Relaxed structures from a DFT study of these cases:
- an O vacancy with added H near the interface of HfO2/SiO2 on Si(001) (model 2)
- an O vacancy near the interface of HfO2/SiO2 on Si(001) (model 2)

They can include metastable forms and reference structures, such as a clean host or a free molecule. Learned potentials proposed many of the starting structures, and made any amorphous part.

A periodic cell (H5Hf33O129Si122, net moment 1 μB), relaxed in r2SCAN:
289
Lattice="10.8885 0 0 0 10.8885 0 -0.2638 -0.329 39.0348" pbc="T T T"
O 7.909 7.995 0.165
O 2.697 8.067 0.223
O 2.617 2.576 0.322
Si 8.983 9.181 0.532
Si 7.31 1.63 0.604
Si 1.61 6.888 0.56
Si 1.53 1.422 0.712
Si 8.926 3.442 0.687
Si 6.805 6.885 0.654
Si 3.799 9.19 0.703
Si 3.701 3.71 0.763
Si 10.732 8.018 1.7
Si 5.414 2.519 1.818
Si 10.721 2.532 1.925
Si 7.984 5.24 1.879
Si 2.572 5.309 2.034
Si 5.321 8.034 2.046
Si 2.626 10.724 2.009
Si 8.042 10.761 2.011
Si 9.415 6.638 3.171
Si 1.167 9.336 3.225
Si 4.042 1.203 3.281
Si 1.155 3.942 3.31
Si 6.639 3.92 3.281
Si 9.464 1.153 3.357
Si 3.971 6.631 3.367
Si 6.646 9.435 3.368
Si 2.607 2.57 4.601
Si 8.035 2.559 4.62
Si 2.547 8.007 4.625
Si 8.059 8 4.596
Si 5.309 5.249 4.69
Si 10.708 5.31 4.651
Si 10.786 10.674 4.688
Si 5.291 10.751 4.734
Si 1.266 1.187 5.985
Si 6.684 1.23 6.024
Si 3.93 3.911 6.031
Si 9.359 3.928 6.005
Si 6.688 6.64 5.984
Si 1.209 6.65 6.002
Si 9.391 9.339 6.022
Si 3.898 9.357 6.02
Si 10.75 2.543 7.318
Si 5.289 7.98 7.339
Si 5.317 2.569 7.386
Si 2.566 5.29 7.363
Si 8.014 5.29 7.378
Si 10.751 7.991 7.384
Si 2.568 10.719 7.395
Si 8.025 10.73 7.358
Si 3.949 1.193 8.714
Si 9.399 1.191 8.718
Si 1.188 3.92 8.685
Si 3.931 6.639 8.742
Si 9.374 6.65 8.736
Si 6.649 9.354 8.683
Si 6.668 3.937 8.76
Si 1.201 9.354 8.763
Si 2.557 2.562 10.015
Si 5.297 10.695 10.046
Si 8.078 2.582 10.093
Si 5.286 5.281 10.115
Si 10.72 5.264 10.064
Si 2.573 8 10.129
Si 8.014 8.036 10.072
Si 10.687 10.681 10.114
Si 6.702 1.153 11.346
Si 1.198 1.194 11.351
Si 3.89 3.889 11.418
Si 1.153 6.615 11.441
Si 6.678 6.674 11.427
Si 9.432 3.94 11.514
Si 9.318 9.347 11.549
Si 3.959 9.38 11.471
Si 5.302 2.451 12.643
Si 2.522 10.765 12.738
Si -0.029 2.538 12.806
Si 2.514 5.253 12.779
Si 8.023 5.34 12.825
Si 5.364 8.035 12.821
Si 7.95 -0.103 12.887
Si 10.655 7.897 12.881
Si 6.508 3.961 13.898
Si 3.919 6.651 14.028
Si 3.921 1.209 14.084
Si 1.17 9.364 14.062
Si 9.402 1.294 14.156
Si 1.317 3.841 14.281
Si 6.6 9.432 14.318
Si 9.295 6.569 14.414
Si 4.89 4.93 15.227
Si 2.693 8.133 15.329
Si 3.393 3.099 15.409
Si 10.574 10.567 15.404
Si 10.39 4.697 15.51
Si 4.802 10.46 15.546
Si 8.245 8.415 15.687
H 7.466 3.49 15.827
Si 8.802 2.812 15.875
O 3.746 9.251 15.934
O 9.47 9.467 15.955
O 1.941 7.249 16.482
H 0.366 0.261 16.594
H 5.357 5.247 16.61
O 3.907 2.69 16.949
O 0.202 5.18 16.914
O 5.067 0.319 16.98
O 8.719 1.877 17.232
O 7.569 8.29 17.193
Si 1.099 6.357 17.523
Si 4.787 1.669 17.848
O 0.048 7.357 18.233
O 6.292 2.074 18.364
Si 7.805 1.426 18.499
O 2.137 5.597 18.524
O 7.648 10.683 18.507
Si 7.601 9.07 18.622
O 3.861 7.458 19.058
O 3.802 1.541 19.16
O 4.173 9.975 19.405
O 6.325 8.531 19.499
O 8.898 8.556 19.462
Si 10.376 7.893 19.637
Si 3.073 6.186 19.694
O 8.606 1.965 19.787
Si 4.75 8.548 19.866
Si 3.706 0.367 20.241
O 4.216 5.209 20.254
O 0.6 8.79 20.327
O 10.47 3.8 20.643
O 10.009 6.587 20.596
O 6.827 5.805 20.804
O 2.273 -0.042 20.936
Si 9.678 2.389 20.943
O 2.029 6.557 20.911
O -0.114 1.159 21.091
Si 5.444 5.138 21.309
O 4.268 8.366 21.424
O 4.64 0.684 21.507
O 5.585 3.584 21.696
Hf 8.307 6.714 21.732
Hf 1.998 8.506 21.743
O 7.043 10.483 21.742
Hf 0.295 5.257 21.864
Si 1.094 0.564 21.972
O 8.826 2.437 22.327
O 9.174 8.656 22.264
Si 5.751 0.23 22.542
O 6.884 7.981 22.668
Si 7.774 9.379 22.692
O 0.773 10.023 22.728
O 5.117 5.787 22.82
O 9.246 5.466 22.866
O 1.732 1.598 22.99
O 0.623 7.374 23.005
O 0.059 3.737 23.113
O 2.1 5.048 23.163
O 6.135 1.505 23.485
Hf 5.461 3.532 23.639
O 2.977 8.207 23.55
Hf 4.978 7.736 23.654
O 5.446 9.992 23.703
Hf 9.187 3.389 24.007
Hf 10.429 8.897 24.075
O 8.206 10.094 24.081
Hf 1.684 3.222 24.166
O 3.741 2.808 24.344
O 7.241 4.016 24.314
Hf 2.008 6.588 24.505
O 9.006 7.767 25.024
O 3.87 6.558 25.203
Hf 6.752 0.396 25.252
O 8.312 1.894 25.323
O -0.071 2.449 25.261
O 6.202 7.511 25.314
O 0.687 5.254 25.382
O 0.134 10.295 25.453
O 0.713 7.865 25.651
O 5.255 4.353 25.9
O 9.138 4.521 25.977
O 5.879 1.935 26.185
O 2.107 3.38 26.182
Hf 10.021 6.376 26.163
Hf 9.855 0.859 26.319
Hf 7.207 3.603 26.431
Hf 3.962 2.693 26.453
Hf 7.524 8.561 26.499
O 5.771 10.023 26.459
O 8.27 10.486 26.564
Hf 5.205 6.271 26.781
Hf 0.279 3.739 27.066
O 3.342 0.891 27.207
Hf 1.274 9.484 27.195
O 3.143 8.728 27.303
O 8.981 7.549 27.528
O 6.885 5.241 27.561
O 9.769 2.358 27.716
O 0.091 0.078 27.918
O -0.1 5.59 27.906
O 6.263 7.769 27.882
Hf 4.56 10.074 28.153
O 7.281 2.8 28.332
O 3.85 6.113 28.257
O 3.892 3.383 28.36
O 0.785 8.082 28.521
O 1.157 2.713 28.55
O 6.499 10.077 29.114
Hf 2.864 1.721 29.169
O 2.387 10.234 29.189
Hf 9.96 7.138 29.328
Hf 2.761 7.619 29.255
O 4.672 0.831 29.386
Hf 10.508 1.395 29.471
Hf 7.198 4.493 29.549
O 8.636 0.73 29.633
Hf 6.641 1.268 29.578
O 4.447 8.578 29.683
O 8.913 5.44 29.761
Hf 6.397 8.081 29.941
Hf 4.131 4.665 30.02
O 5.929 5.995 30.015
O 8.537 8.381 30.125
O 5.695 3.167 30.284
O 1.452 1.244 30.532
O 2.714 5.96 30.517
O 2.932 3.171 30.839
O 10.512 10.417 30.801
O -0.141 6.456 31.034
O 10.488 2.852 31.059
O 1.892 8.213 31.062
Hf 1.643 10.182 31.19
Hf 8.533 10.282 31.242
O 7.875 3.81 31.395
O 7.05 1.099 31.515
Hf 9.719 4.727 31.593
O 6.76 9.213 31.688
Hf 1.386 2.709 32.041
O 3.395 10.421 32.053
O 4.951 4.697 32.156
Hf 6.178 2.849 32.337
Hf 1.583 6.531 32.256
O 0.83 4.586 32.494
O 5.425 7.388 32.554
O 1.124 0.709 32.917
O 4.752 1.588 32.944
Si 4.772 5.989 33.15
Si 6.188 8.715 33.13
O 8.869 10.329 33.213
Si 4.204 0.125 33.308
O 9.014 5.412 33.289
O 3.213 6.259 33.366
O 0.602 7.623 33.584
O 5.278 9.881 33.779
O 7.417 8.408 34.149
O 6.625 3.338 34.186
Si 1.663 0.902 34.43
O 1.588 2.603 34.377
O 5.645 5.775 34.483
O 3.151 0.329 34.569
Si 8.555 9.524 34.583
Si 9.255 5.163 34.855
O 10.192 3.82 34.986
Si 0.055 7.658 35.087
Si 6.428 4.555 35.205
O 9.919 8.909 35.224
Si 0.801 3.566 35.515
O 10.067 6.371 35.524
O 0.736 0.39 35.635
O 1.639 4.902 35.733
O 7.897 5.008 35.708
O 7.886 10.39 35.797
O 1.351 7.558 36.094
O 5.494 4.251 36.488
Si 1.932 6.17 36.722
O 0.722 2.664 36.854
O 3.548 6.181 36.906
Si 0.204 1.128 36.987
O 9.491 1.093 37.073
Si 8.321 -0.016 37.273
Si 4.672 5.175 37.524
O 7.084 0.679 38.084
O 1.134 5.871 38.12
O 8.962 9.654 38.156
O 0.814 0.443 38.309
H 9.036 3.502 38.336
O 3.901 4.105 38.434
O 5.736 6.051 38.367
H 4.163 9.457 38.531

A periodic cell (H5Hf33O129Si122, charge +1), relaxed in r2SCAN:
289
Lattice="10.8885 0 0 0 10.8885 0 -0.2638 -0.329 39.0348" pbc="T T T"
O 7.935 7.981 0.187
O 2.722 8.06 0.246
O 2.646 2.567 0.342
Si 9.006 9.172 0.538
Si 7.336 1.621 0.614
Si 1.633 6.881 0.567
Si 1.554 1.414 0.714
Si 8.952 3.433 0.696
Si 6.823 6.874 0.659
Si 3.827 9.182 0.714
Si 3.729 3.705 0.774
Si 10.757 8.011 1.711
Si 5.443 2.513 1.832
Si 10.748 2.524 1.934
Si 8.008 5.229 1.889
Si 2.597 5.303 2.047
Si 2.651 10.718 2.017
Si 8.07 10.752 2.024
Si 5.347 8.025 2.059
Si 9.441 6.628 3.18
Si 1.197 9.328 3.237
Si 4.069 1.195 3.291
Si 1.182 3.932 3.321
Si 6.672 3.909 3.299
Si 9.496 1.144 3.368
Si 3.999 6.622 3.379
Si 6.675 9.427 3.379
Si 8.073 2.547 4.64
Si 2.636 2.563 4.612
Si 2.579 7.999 4.639
Si 8.088 7.992 4.606
Si 5.34 5.242 4.703
Si 10.736 5.301 4.662
Si 5.32 10.743 4.745
Si 10.818 10.666 4.701
Si 1.299 1.179 5.999
Si 6.717 1.216 6.039
Si 3.961 3.902 6.042
Si 9.399 3.917 6.027
Si 1.239 6.639 6.013
Si 6.719 6.633 5.997
Si 3.93 9.35 6.036
Si 9.422 9.329 6.032
Si 10.797 2.535 7.346
Si 5.352 2.561 7.395
Si 2.599 5.282 7.377
Si 8.045 5.282 7.389
Si 5.324 7.974 7.356
Si 10.783 7.982 7.394
Si 2.601 10.714 7.41
Si 8.057 10.715 7.375
Si 3.994 1.183 8.727
Si 9.43 1.183 8.729
Si 1.246 3.909 8.721
Si 9.411 6.634 8.745
Si 6.685 9.338 8.711
Si 6.697 3.931 8.772
Si 3.959 6.633 8.756
Si 1.232 9.346 8.772
Si 2.631 2.551 10.055
Si 8.107 2.578 10.1
Si 5.314 5.275 10.131
Si 10.759 5.256 10.08
Si 2.604 7.998 10.14
Si 8.054 8.008 10.093
Si 5.332 10.688 10.069
Si 10.719 10.673 10.121
Si 1.245 1.18 11.35
Si 6.741 1.153 11.366
Si 3.953 3.895 11.482
Si 9.46 3.929 11.521
Si 1.186 6.613 11.452
Si 6.692 6.665 11.452
Si 3.988 9.374 11.487
Si 9.355 9.331 11.555
Si 5.369 2.425 12.728
Si 0.019 2.532 12.79
Si 2.536 5.258 12.806
Si 8.07 5.345 12.847
Si 5.388 8.037 12.848
Si 2.553 10.76 12.753
Si 10.699 7.901 12.893
Si 7.97 10.751 12.884
Si 6.527 4.016 13.989
Si 3.924 1.209 14.125
Si 9.496 1.209 14.104
Si 3.935 6.66 14.053
Si 1.22 9.351 14.086
Si 1.316 3.841 14.291
Si 6.604 9.448 14.344
Si 9.308 6.614 14.425
H 7.422 3.366 15.206
Si 4.854 4.946 15.302
Si 3.367 3.1 15.444
Si 2.71 8.122 15.374
Si 10.627 10.532 15.431
Si 10.392 4.753 15.496
Si 4.798 10.466 15.595
Si 8.881 2.779 15.718
Si 8.245 8.441 15.708
O 3.764 9.239 15.979
O 9.492 9.468 15.969
O 1.91 7.236 16.484
H 0.379 0.269 16.621
H 5.334 5.259 16.677
O 0.185 5.166 16.918
O 5.04 0.354 17.011
O 3.851 2.704 16.982
O 8.439 2.067 17.098
O 7.549 8.325 17.192
Si 1.072 6.355 17.55
Si 4.715 1.683 17.903
O 0.005 7.346 18.234
O 7.638 -0.139 18.423
O 6.202 2.107 18.444
Si 7.729 1.496 18.475
O 2.127 5.602 18.525
Si 7.587 9.133 18.615
O 3.868 7.457 19.037
O 3.706 1.545 19.18
O 8.902 8.644 19.421
O 4.117 9.987 19.382
O 6.304 8.606 19.477
Si 10.342 7.916 19.641
O 8.652 2.019 19.674
Si 3.065 6.202 19.699
Si 4.725 8.571 19.853
Si 3.653 0.358 20.257
O 4.201 5.216 20.251
O 0.587 8.799 20.305
O 10.465 3.841 20.602
O 9.952 6.615 20.593
O 6.806 5.823 20.8
Si 9.674 2.434 20.904
O 2.012 6.581 20.898
O 2.233 -0.055 20.954
O -0.134 1.192 21.071
Si 5.426 5.152 21.313
O 4.242 8.389 21.405
O 4.617 0.678 21.494
O 5.566 3.597 21.694
O 7.019 10.484 21.718
Hf 8.28 6.706 21.771
Hf 1.965 8.524 21.75
Hf 0.278 5.274 21.872
Si 1.049 0.576 21.976
O 9.145 8.648 22.237
O 8.782 2.485 22.258
Si 5.733 0.23 22.53
O 6.858 7.99 22.672
Si 7.756 9.386 22.674
O 0.713 10.033 22.718
O 5.096 5.805 22.816
O 9.246 5.463 22.885
O 1.708 1.596 22.991
O 0.597 7.385 22.993
O 0.045 3.714 23.072
O 2.069 5.063 23.147
O 6.124 1.507 23.462
O 2.955 8.219 23.544
Hf 5.445 3.521 23.639
Hf 4.957 7.741 23.665
O 5.437 9.999 23.697
Hf 9.17 3.381 23.984
O 8.215 10.113 24.046
Hf 10.391 8.906 24.081
Hf 1.665 3.231 24.159
O 3.715 2.81 24.33
O 7.23 4.017 24.296
Hf 1.983 6.599 24.502
O 8.972 7.768 25.015
Hf 6.74 0.393 25.239
O -0.087 2.452 25.245
O 3.845 6.563 25.197
O 8.301 1.889 25.296
O 6.179 7.515 25.316
O 0.663 5.252 25.357
O 0.12 10.296 25.449
O 0.682 7.863 25.64
O 5.239 4.355 25.882
O 9.12 4.515 25.955
O 5.862 1.941 26.144
O 2.092 3.389 26.172
Hf 9.995 6.372 26.151
Hf 9.841 0.861 26.31
Hf 3.943 2.691 26.445
Hf 7.193 3.605 26.418
Hf 7.497 8.56 26.513
O 5.758 10.027 26.454
O 8.256 10.482 26.543
Hf 5.183 6.266 26.779
Hf 0.263 3.738 27.057
O 3.329 0.892 27.198
Hf 1.259 9.486 27.198
O 3.127 8.723 27.297
O 6.87 5.239 27.55
O 8.962 7.544 27.522
O 9.752 2.359 27.704
O 0.073 0.079 27.911
O -0.118 5.589 27.887
O 6.235 7.765 27.884
Hf 4.545 10.066 28.15
O 7.256 2.793 28.314
O 3.831 6.106 28.252
O 3.882 3.379 28.351
O 1.143 2.709 28.538
O 0.768 8.078 28.515
O 6.485 10.068 29.108
Hf 2.851 1.72 29.161
O 2.37 10.23 29.178
Hf 9.942 7.135 29.324
Hf 2.744 7.613 29.252
O 4.657 0.825 29.379
Hf 10.494 1.393 29.465
Hf 7.186 4.487 29.541
O 8.621 0.727 29.623
Hf 6.627 1.262 29.572
O 4.429 8.573 29.683
O 8.902 5.433 29.75
Hf 6.378 8.076 29.948
Hf 4.12 4.661 30.016
O 5.917 5.987 30.009
O 8.522 8.378 30.12
O 5.684 3.16 30.278
O 1.44 1.241 30.524
O 2.705 5.958 30.516
O 2.92 3.167 30.831
O 10.499 10.42 30.796
O -0.153 6.452 31.028
O 10.478 2.85 31.053
O 1.874 8.21 31.056
Hf 1.631 10.18 31.185
Hf 8.521 10.283 31.239
O 7.863 3.809 31.388
O 7.042 1.095 31.509
Hf 9.709 4.723 31.587
O 6.752 9.213 31.689
Hf 1.375 2.706 32.035
O 3.382 10.417 32.048
O 4.941 4.691 32.153
Hf 6.168 2.844 32.333
Hf 1.573 6.527 32.252
O 0.821 4.581 32.491
O 5.427 7.379 32.548
O 1.113 0.709 32.914
O 4.746 1.58 32.94
Si 4.764 5.984 33.145
Si 6.181 8.71 33.131
O 8.864 10.325 33.213
Si 4.195 0.118 33.302
O 9.013 5.401 33.291
O 3.207 6.26 33.36
O 0.599 7.617 33.587
O 5.265 9.871 33.777
O 6.619 3.333 34.183
O 7.409 8.408 34.154
Si 1.658 0.898 34.426
O 1.584 2.598 34.38
O 5.632 5.768 34.482
O 3.143 0.323 34.565
Si 8.553 9.519 34.581
Si 9.255 5.157 34.857
O 10.191 3.814 35.001
Si 0.052 7.651 35.089
Si 6.425 4.552 35.199
O 9.915 8.902 35.227
Si 0.803 3.56 35.518
O 10.067 6.363 35.529
O 0.734 0.386 35.637
O 1.644 4.894 35.743
O 7.893 5.005 35.706
O 7.895 10.386 35.805
O 1.348 7.551 36.102
O 5.501 4.25 36.493
Si 1.936 6.165 36.723
O 0.731 2.66 36.862
O 3.552 6.179 36.92
Si 0.216 1.124 36.991
O 9.504 1.086 37.099
Si 8.335 -0.027 37.278
Si 4.683 5.175 37.526
O 7.1 0.664 38.102
O 1.149 5.868 38.132
O 8.976 9.642 38.166
O 0.836 0.441 38.315
H 9.066 3.498 38.349
O 5.747 6.051 38.378
O 3.925 4.106 38.453
H 4.193 9.449 38.544

A periodic cell (H5Hf33O129Si122, net moment 1 μB), relaxed in r2SCAN:
289
Lattice="10.8885 0 0 0 10.8885 0 -0.2638 -0.329 39.0348" pbc="T T T"
O 7.973 8.018 0.187
O 2.771 8.099 0.239
O 2.687 2.606 0.342
Si 9.047 9.207 0.549
Si 7.379 1.66 0.627
Si 1.681 6.924 0.579
Si 1.593 1.458 0.731
Si 8.997 3.472 0.709
Si 6.858 6.913 0.663
Si 3.87 9.224 0.728
Si 3.767 3.744 0.791
Si 10.806 8.057 1.721
Si 5.489 2.559 1.845
Si 8.051 5.274 1.896
Si 10.795 2.572 1.954
Si 2.697 10.763 2.03
Si 8.122 10.795 2.033
Si 2.646 5.349 2.06
Si 5.393 8.069 2.071
Si 9.488 6.678 3.188
Si 4.118 1.243 3.304
Si 1.234 3.983 3.337
Si 6.721 3.956 3.315
Si 1.244 9.375 3.255
Si 9.544 1.188 3.385
Si 4.049 6.668 3.397
Si 6.726 9.473 3.39
Si 2.693 2.617 4.629
Si 8.143 8.046 4.622
Si 8.126 2.597 4.658
Si 5.396 5.294 4.724
Si 10.791 5.359 4.67
Si 2.632 8.05 4.657
Si -0.017 10.719 4.723
Si 5.377 10.796 4.757
Si 1.358 1.236 6.018
Si 9.462 3.976 6.032
Si 1.293 6.692 6.034
Si 6.78 6.689 6.017
Si 3.991 9.404 6.047
Si 6.771 1.267 6.061
Si 4.019 3.954 6.067
Si 9.476 9.383 6.056
Si -0.027 2.607 7.358
Si 5.415 2.617 7.424
Si 2.657 5.339 7.401
Si 8.12 5.339 7.401
Si -0.046 8.038 7.417
Si 5.387 8.038 7.373
Si 2.671 10.775 7.422
Si 8.114 10.772 7.404
Si 9.491 1.265 8.736
Si 6.745 9.394 8.748
Si 4.056 1.237 8.759
Si 1.31 3.966 8.753
Si 6.778 3.994 8.784
Si 4.028 6.695 8.769
Si 9.476 6.688 8.774
Si 1.301 9.412 8.78
Si 2.702 2.613 10.09
Si 8.18 2.648 10.135
Si -0.064 5.314 10.118
Si 5.404 5.346 10.13
Si 8.111 8.052 10.126
Si 5.404 10.757 10.113
Si 10.794 10.763 10.107
Si 2.678 8.069 10.15
Si 1.298 1.248 11.384
Si 6.809 1.235 11.413
Si 4.078 3.948 11.473
Si 1.273 6.684 11.464
Si 6.767 6.698 11.507
Si 4.053 9.434 11.523
Si 9.428 9.428 11.517
Si 9.519 4.006 11.579
Si 2.612 -0.061 12.782
Si 0.072 2.6 12.842
Si 5.488 2.551 12.795
Si 2.687 5.331 12.764
Si 10.772 8.028 12.842
Si 8.085 -0.054 12.894
Si 8.092 5.351 12.944
Si 5.46 8.095 12.882
Si 4 1.295 14.122
Si 4.056 6.672 14.106
Si 1.277 9.414 14.116
Si 9.55 1.298 14.189
Si 1.486 3.921 14.217
Si 6.789 3.869 14.278
Si 9.366 6.797 14.335
Si 6.684 9.545 14.347
Si 10.646 5.068 15.214
Si 5.013 4.954 15.352
Si 2.791 8.163 15.374
Si 3.449 3.172 15.461
Si 10.679 10.594 15.484
Si 4.852 10.545 15.579
Si 8.342 2.662 15.666
Si 8.304 8.528 15.711
O 3.847 9.292 15.949
O 9.54 9.543 16.064
H 9.205 3.77 16.214
O 2.01 7.367 16.573
H 0.462 0.31 16.668
O 0.271 5.278 16.751
H 5.312 5.317 16.768
O 5.013 0.408 17.028
O 7.941 1.724 16.956
O 3.808 2.756 17.04
O 7.571 8.316 17.18
Si 1.105 6.417 17.505
Si 4.614 1.688 17.953
O -0.017 7.342 18.208
Si 7.546 1.386 18.494
O 2.07 5.588 18.521
Si 7.529 9.033 18.641
O 7.491 10.644 18.608
O 6.044 2.037 18.678
O 3.773 7.451 19.069
O 3.532 1.477 19.172
O 4.173 9.961 19.422
O 6.263 8.425 19.486
O 8.833 8.527 19.47
O 8.624 1.986 19.553
Si 10.308 7.856 19.62
Si 3.006 6.163 19.696
Si 4.696 8.51 19.876
O 4.155 5.182 20.232
Si 3.604 0.311 20.261
O 0.53 8.746 20.316
O 10.441 3.765 20.576
O 9.942 6.543 20.567
Si 9.621 2.36 20.816
O 6.764 5.748 20.79
O 1.965 6.522 20.916
O 2.195 -0.161 20.962
O 10.703 1.113 21.009
Si 5.375 5.096 21.294
O 4.209 8.33 21.431
O 4.543 0.673 21.511
O 5.499 3.541 21.679
Hf 8.239 6.671 21.706
Hf 1.918 8.474 21.739
O 6.951 10.437 21.724
Hf 0.228 5.208 21.83
Si 0.988 0.512 21.936
O 8.746 2.417 22.191
O 9.09 8.612 22.246
Si 5.665 0.195 22.528
O 6.802 7.931 22.645
Si 7.686 9.331 22.672
O 0.648 9.988 22.711
O 9.179 5.411 22.824
O 5.043 5.745 22.803
O 1.643 1.554 22.935
O 0.544 7.333 22.992
O -0.015 3.68 23.071
O 2.026 4.998 23.141
O 6.072 1.467 23.464
O 2.894 8.174 23.544
Hf 5.384 3.494 23.62
Hf 4.899 7.699 23.635
O 5.363 9.958 23.689
Hf 9.102 3.31 23.927
Hf 1.611 3.168 24.132
Hf 10.348 8.844 24.056
O 8.117 10.038 24.066
O 3.669 2.752 24.32
O 7.179 3.965 24.27
Hf 1.936 6.539 24.485
O 8.926 7.708 24.997
Hf 6.681 0.355 25.231
O -0.132 2.394 25.221
O 3.798 6.518 25.186
O 8.257 1.838 25.27
O 6.129 7.483 25.293
O 0.62 5.206 25.355
O 0.063 10.241 25.433
O 0.64 7.813 25.637
O 5.199 4.323 25.863
O 9.078 4.461 25.923
O 2.046 3.338 26.149
Hf 9.947 6.318 26.134
O 5.823 1.908 26.155
Hf 9.797 0.816 26.294
Hf 3.904 2.668 26.431
Hf 7.157 3.568 26.395
O 5.708 9.99 26.446
Hf 7.47 8.526 26.472
O 8.207 10.452 26.545
Hf 5.152 6.24 26.756
Hf 0.22 3.692 27.031
O 3.304 0.874 27.202
Hf 1.207 9.429 27.163
O 3.086 8.712 27.282
O 6.837 5.205 27.526
O 8.939 7.522 27.5
O 9.719 2.312 27.688
O 0.046 0.035 27.894
O -0.171 5.539 27.873
O 6.226 7.732 27.862
Hf 4.503 10.058 28.142
O 3.806 6.097 28.24
O 7.236 2.77 28.302
O 3.847 3.371 28.337
O 1.11 2.674 28.522
O 0.742 8.038 28.505
O 6.452 10.054 29.093
Hf 2.829 1.712 29.157
Hf 2.719 7.606 29.244
O 2.353 10.2 29.189
Hf 9.913 7.112 29.304
O 4.632 0.814 29.378
Hf 10.478 1.358 29.45
Hf 7.159 4.468 29.521
O 8.6 0.704 29.616
Hf 6.604 1.243 29.562
O 8.867 5.422 29.744
O 4.413 8.554 29.664
Hf 6.367 8.068 29.916
Hf 4.099 4.654 30
O 5.896 5.973 29.991
O 8.509 8.369 30.099
O 5.66 3.149 30.265
O 1.424 1.225 30.521
O 2.686 5.947 30.506
O 2.895 3.161 30.819
O 10.484 10.407 30.794
O 10.459 2.83 31.038
O -0.169 6.429 31.005
O 1.853 8.194 31.05
Hf 1.619 10.163 31.185
Hf 8.506 10.272 31.238
O 7.841 3.792 31.373
O 7.021 1.082 31.5
Hf 9.69 4.703 31.569
O 6.747 9.188 31.677
Hf 1.355 2.693 32.027
O 3.369 10.393 32.049
O 4.928 4.685 32.141
Hf 1.552 6.51 32.241
Hf 6.151 2.84 32.323
O 0.799 4.567 32.478
O 5.408 7.376 32.556
O 1.109 0.708 32.922
O 4.724 1.575 32.913
Si 4.749 5.975 33.139
Si 6.176 8.703 33.126
O 8.846 10.328 33.211
Si 4.187 0.112 33.291
O 9.009 5.385 33.276
O 3.189 6.243 33.346
O 0.588 7.613 33.571
O 5.269 9.876 33.764
O 6.593 3.323 34.178
O 7.402 8.412 34.156
Si 1.663 0.907 34.431
O 1.594 2.607 34.375
O 5.621 5.756 34.472
O 3.147 0.324 34.56
Si 8.547 9.526 34.586
Si 9.258 5.153 34.843
O 10.206 3.821 34.993
Si 0.051 7.654 35.078
Si 6.419 4.547 35.195
O 9.917 8.908 35.212
Si 0.819 3.575 35.518
O 10.06 6.368 35.511
O 0.755 0.399 35.652
O 1.653 4.912 35.745
O 7.894 4.994 35.683
O 7.905 10.397 35.814
O 1.352 7.558 36.083
O 5.514 4.27 36.504
Si 1.956 6.186 36.724
O 0.751 2.679 36.861
O 3.575 6.203 36.903
Si 0.236 1.145 37.005
O 9.523 1.107 37.086
Si 8.356 -0.005 37.285
Si 4.709 5.213 37.536
O 7.13 0.696 38.11
O 1.184 5.908 38.141
O 9.01 9.669 38.164
O 0.857 0.48 38.333
H 9.114 3.532 38.36
O 5.779 6.094 38.373
O 3.947 4.154 38.465
H 4.237 9.492 38.557
